Calculated properties

## Co7 Cu4 Ni1 [P3m1], Pd_Co (site 4 of 7), 4.76% Pd
HSE06 results
remark: doubtful: the cell isn't fully relaxed
density of states within about 0.4 eV of the Fermi level: 0.322 states/eV per atom
spin polarisation near the Fermi level: -29.58 %
net spin moment of the cell: 41.9 μB
largest spin moment on one atom: 2.229 μB